Simulation summary

formula; space group; case; functional; remark; result
delafossite AgFeO2; No. 166; (01-12) slab, slab: large; the study of adsorption in HSE06+D4 (starting from r2SCAN's structures); -; adsorption energy E_ads of CO calculated using HSE06 with the D4 dispersion correction -0.20 eV
BeSnAsP; No. 24; (110) slab, slab: large; the study of adsorption in HSE06+D4 (starting from r2SCAN+rVV10's structures); -; adsorption energy E_ads of CO calculated using HSE06 with the D4 dispersion correction -1.13 eV
CuZn2ScS4; No. 121; (102) slab, slab: large; the study of adsorption in HSE06+D4 (starting from r2SCAN's structures); -; adsorption energy E_ads of CO calculated using HSE06 with the D4 dispersion correction -0.66 eV
Li8P2Se; No. 71; (013) slab; the study of adsorption in HSE06+D4 (starting from r2SCAN's structures); -; adsorption energy E_ads of CO calculated using HSE06 with the D4 dispersion correction -0.38 eV
PtAlGeIrTe2; No. 14; (100) slab, slab: large; the study of adsorption in HSE06+D4 (starting from r2SCAN+D4's structures); -; adsorption energy E_ads of CO calculated using HSE06 with the D4 dispersion correction -1.19 eV
AgTaF6; No. 132; (102) slab; the study of adsorption in HSE06+D4 (starting from r2SCAN's structures); -; adsorption energy E_ads of CO calculated using HSE06 with the D4 dispersion correction -0.63 eV
chalcopyrite BeGeAs2; -; (110) slab, slab: large; the study of adsorption in HSE06+D4 (starting from r2SCAN's structures); -; adsorption energy E_ads of CO calculated using HSE06 with the D4 dispersion correction -0.90 eV
delafossite AgAlO2; No. 166; (0001) slab, slab: large; the study of adsorption in HSE06+D4 (starting from r2SCAN+rVV10's structures); -; adsorption energy E_ads of CO calculated using HSE06 with the D4 dispersion correction -1.73 eV
Ac2MgHfS6; No. 14; (010) slab, slab: large; the study of adsorption in HSE06+D4 (starting from r2SCAN+rVV10's structures); -; adsorption energy E_ads of CO calculated using HSE06 with the D4 dispersion correction -0.73 eV
TlCu3S2; No. 12; (001) slab; the study of adsorption in HSE06+D4 (starting from r2SCAN+rVV10's structures); -; adsorption energy E_ads of CO calculated using HSE06 with the D4 dispersion correction -0.26 eV
LaNdCu2O2Se2; No. 51; (112) slab, slab: large; the study of adsorption in HSE06+D4 (starting from r2SCAN's structures); -; adsorption energy E_ads of CO calculated using HSE06 with the D4 dispersion correction -0.59 eV
MnVO2; No. 166; (10-14) slab, slab: large; the study of adsorption in HSE06+D4 (starting from r2SCAN's structures); -; adsorption energy E_ads of CO calculated using HSE06 with the D4 dispersion correction -1.19 eV
ZnBeTe2; No. 122; (110) slab; the study of adsorption in HSE06+D4 (starting from r2SCAN's structures); -; adsorption energy E_ads of CO calculated using HSE06 with the D4 dispersion correction -0.86 eV
CsPrPdO3; No. 12; (001) slab; the study of adsorption in HSE06+D4 (starting from r2SCAN's structures); -; adsorption energy E_ads of CO calculated using HSE06 with the D4 dispersion correction -0.33 eV
NaCuSe; No. 194; (11-20) slab; the study of adsorption in HSE06+D4 (starting from r2SCAN's structures); -; adsorption energy E_ads of CO calculated using HSE06 with the D4 dispersion correction -0.81 eV
WFeGe; No. 216; (110) slab, slab: large; the study of adsorption in HSE06+D4 (starting from r2SCAN+rVV10's structures); -; adsorption energy E_ads of CO calculated using HSE06 with the D4 dispersion correction -2.81 eV
CuZn2AlS4; No. 121; (102) slab, slab: large; the study of adsorption in HSE06+D4 (starting from r2SCAN's structures); -; adsorption energy E_ads of CO calculated using HSE06 with the D4 dispersion correction -0.71 eV
Ag5Al; P-62m; (0001) surface; the study of adsorption in HSE06+D4 (starting from r2SCAN's structures); on one of two sides that nearly tie; "adsorption energy E_ads of CO calculated using HSE06 with the D4 dispersion correction -0.43 eV; HSE06+D4 adsorption energy difference ΔE_H* − ΔE_CO* 0.18 eV"
ZnAlCrS4; No. 91; (110) slab; the study of adsorption in HSE06+D4 (starting from r2SCAN's structures); -; adsorption energy E_ads of CO calculated using HSE06 with the D4 dispersion correction -0.87 eV
AgInHfS4; Imma; (011) surface, slab: large; the study of adsorption in HSE06+D4 (starting from r2SCAN+rVV10's structures); -; adsorption energy E_ads of CO calculated using HSE06 with the D4 dispersion correction -1.23 eV
KNb8O14; No. 164; (0001) slab; the study of adsorption in HSE06+D4 (starting from r2SCAN's structures); -; adsorption energy E_ads of CO calculated using HSE06 with the D4 dispersion correction -1.61 eV
Ca2HfP2Se; No. 164; (01-12) slab, slab: large; the study of adsorption in HSE06+D4 (starting from r2SCAN's structures); -; adsorption energy E_ads of CO calculated using HSE06 with the D4 dispersion correction -0.85 eV
NaCuTe; No. 194; (0001) slab; the study of adsorption in HSE06+D4 (starting from r2SCAN's structures); -; adsorption energy E_ads of CO calculated using HSE06 with the D4 dispersion correction -0.47 eV
AlRhF6; No. 14; (011) slab; the study of adsorption in HSE06+D4 (starting from r2SCAN's structures); -; adsorption energy E_ads of CO calculated using HSE06 with the D4 dispersion correction -2.53 eV
CuAlSn2P4; Pmn21; (010) surface, slab: large; the study of adsorption in HSE06+D4 (starting from r2SCAN+rVV10's structures); -; adsorption energy E_ads of CO calculated using HSE06 with the D4 dispersion correction -0.64 eV
AgAl2PS6; No. 43; (100) slab, slab: large; the study of adsorption in HSE06+D4 (starting from r2SCAN's structures); -; adsorption energy E_ads of CO calculated using HSE06 with the D4 dispersion correction -0.71 eV
Li2ThI6; No. 162; (10-10) slab, slab: large; the study of adsorption in HSE06+D4 (starting from r2SCAN+rVV10's structures); -; adsorption energy E_ads of CO calculated using HSE06 with the D4 dispersion correction -0.43 eV
ZnAlSbTe; No. 160; (11-20) slab, slab: large; the study of adsorption in HSE06+D4 (starting from r2SCAN's structures); -; adsorption energy E_ads of CO calculated using HSE06 with the D4 dispersion correction -0.67 eV
Na2HfTe3; No. 15; (101) slab; the study of adsorption in HSE06+D4 (starting from r2SCAN+rVV10's structures); -; adsorption energy E_ads of CO calculated using HSE06 with the D4 dispersion correction -0.66 eV
NiPSe; No. 60; (100) slab, slab: large; the study of adsorption in HSE06+D4 (starting from r2SCAN+rVV10's structures); -; adsorption energy E_ads of CO calculated using HSE06 with the D4 dispersion correction -0.18 eV
PdAlGeIrTe2; No. 14; (100) slab, slab: large; the study of adsorption in HSE06+D4 (starting from r2SCAN+rVV10's structures); -; adsorption energy E_ads of CO calculated using HSE06 with the D4 dispersion correction -0.73 eV
AgScZrTiTe6; P312; (0001) surface; the study of adsorption in HSE06+D4 (starting from r2SCAN's structures); -; adsorption energy E_ads of CO calculated using HSE06 with the D4 dispersion correction -0.67 eV